Simulation summary

Formula & Symmetry & Case & Method & Remark & γ$_{surf}$ [J m⁻²] & lab value \\
\hline
Al$_3$P$_2$As(11$\bar{2}$0) slab & P3m1 & thickness t = 7.8 Å & PBE+D3 & doubtful: it includes the strain energy of another functional's geometry & 1.0 & - \\
TaVN & P4/nmm & (100) surface, 4.6 Å film & GGA-PBE & - & 2.9 & - \\
Li$_2$AgCd(100) slab & F$\bar{4}$3m & thickness t = 11.4 Å & PET-OMAD-S (machine-learned potential) & - & 0.7 & - \\
HfTaSi(010) slab & Ima2 & thickness t = 6.3 Å & r²SCAN & doubtful: it includes the strain energy of another functional's geometry & 3.2 & - \\
SrC$_2$-I(110) slab & - & thickness t = 14.6 Å & GGA-PBE & - & 0.3 & - \\
ordered Hf$_{0.5}$Zr$_{0.5}$O$_2$(010) slab & Pc & thickness t = 10.5 Å & MACE-MPA-0 (machine-learned potential) & - & 1.0 & - \\
RhCoAl$_2$(110) slab & P4/mmm & thickness t = 8.3 Å & WC & doubtful: it includes the strain energy of another functional's geometry & 2.2 & - \\
ZrTiN & Cmmm & (100) surface, 6.9 Å film & r2SCAN+SOC & doubtful: it includes the strain energy of another functional's geometry & 2.1 & - \\
IrO$_2$(100) slab & P4$_2$/mnm & thickness t = 6.8 Å & BLYP & - & 1.8 & - \\
Ga$_2$AlAsSb$_2$(100) slab & I$\bar{4}$m2 & thickness t = 5.3 Å & PBE+D3(BJ) & doubtful: it includes the strain energy of another functional's geometry & 0.5 & - \\
Zn3S2Se & Imm2 & (010) surface, 17.3 Å film & optB88-vdW & doubtful: it includes the strain energy of another functional's geometry & 0.6 & - \\
tetragonal WSi2 & I4/mmm & (101) surface, 14.9 Å film & GGA-PBEsol & doubtful: it includes the strain energy of another functional's geometry & 2.4 & - \\
ZrPtSi & Pnma & (001) surface, 3.8 Å film & PET-OMAD-S (machine-learned potential) & - & 2.2 & - \\
MnP-type NiGe(001) slab & - & thickness t = 8.8 Å & GGA-PBEsol & doubtful: it includes the strain energy of another functional's geometry & 1.6 & - \\
zinc-blende BP(110) slab & - & thickness t = 6.4 Å & GGA-PBEsol & - & 2.2 & - \\
ordered AlP$_{0.2}$As$_{0.6}$Sb$_{0.2}$(11$\bar{2}$0) slab & R3m & thickness t = 8.1 Å & GGA-PBE & doubtful: it includes the strain energy of another functional's geometry & 0.6 & - \\
PbSnS2 & Amm2 & (010) surface, 4.1 Å film & r²SCAN & - & 0.2 & - \\
ordered Ta$_{0.5}$Nb$_{0.5}$Ru(110) slab & P4/mmm & thickness t = 4.3 Å & PET-MAD-S 1.6 (machine-learned potential) & - & 2.6 & - \\
ordered Ag$_2$Se$_{0.5}$Te$_{0.5}$(010) slab & Pc & thickness t = 4.3 Å & GGA-PBEsol & - & 0.4 & - \\
cubic CsI(110) slab & - & thickness t = 16.5 Å & MACE-MPA-0 (machine-learned potential) & - & 0.1 & - \\
Rb$_2$S$_3$(100) slab & Cmc2$_1$ & thickness t = 7.4 Å & PBE+D3(BJ) & doubtful: it includes the strain energy of another functional's geometry & 0.3 & - \\
ordered In$_{0.5}$Ga$_{0.5}$Bi(001) slab & P$\bar{4}$m2 & thickness t = 4.8 Å & PET-OMat-S (machine-learned potential) & - & 0.2 & - \\
TiO2 & Pnma & (001) surface, 4.5 Å film & GGA-PBE & doubtful: it includes the strain energy of another functional's geometry & 0.6 & TiO2 (rutile, P42/mnm): mean surface energy 2.2 J/m² (surface enthalpy) \\
fcc In(001) slab & - & thickness t = 7.2 Å & PET-MAD-S 1.6 (machine-learned potential) & - & 0.4 & In (phase not stated): mean surface energy 0.674 J/m² (high temperature, printed temperature unit doubtful) \\